[r2SCAN+rVV10] clean Ge(001)-(2×1) apart from the reaction site, reaction SH* → S* + H* (decomposition of an adsorbed fragment; the group's H moves to a surface Ge atom that is bonded to its site, and its S atom bonds to a surface Ge atom that is two bonds from its site) at neighbouring atoms of two dimers in one row (Ge-SH and Ge-H), 2.56 nm² cell (remark: a state with two lone dangling bonds may have a lower, spin-polarized form): length of the newly formed H-Ge bond in the product = 1.54 Å, length of the newly formed S-Ge bond in the product = 2.37 Å
[r2SCAN+rVV10] bare anatase TiO2(001) surface, etch step *TiBr2 + HBr(g) → *TiBr2-Br + H (on 1 O), where Br is shared with Ti (HBr splitting its H-Br bond; once the site has reacted with 2 HBr), 1.28 nm² cell (remark: the reference surface relaxed to a lower form; the surface is metastable, as it has a lower form): titanium-bromine distance in the transition-state geometry, for the bond that forms = 2.97 Å, Br-H separation at the saddle point (bond broken in the reaction) = 1.66 Å, ν_imag of the transition state (lower bound) = 848 1/cm
[r2SCAN+rVV10//rev-vdW-DF2] Al(CH3)3 adsorbed on Al-terminated RuAl(100) precovered with 2.5 Me-amd per nm², 1.61 nm² cell, Me-amd: N,N'-dimethylacetamidinate (remark: the same calculation in rev-vdW-DF2 missed its lab check on clean surfaces; the clean surface's cell may differ in width): shift in adsorption energy vs. the clean surface (positive if weaker) = 0.40 eV
[HSE06 on r2SCAN geometries] In2O3 in the amorphous phase, In atom (bonded to 5 O; 2.73 Å from the defect) at interstitial H (charge -1; as a hydroxyl; nearest metals In at 2.5 Å, In at 2.6 Å, In at 2.6 Å, In at 2.7 Å and In at 3.0 Å) (remark: such values missed their lab check, which had only other elements; a learned potential made the glass; it may ionize in a larger cell; metals trap two of the electrons, and in HSE06 such forms are almost never as stable as charge +1; includes a lasting rearrangement of the glass): ¹¹⁵In NMR quadrupolar coupling parameter C_Q = -221 MHz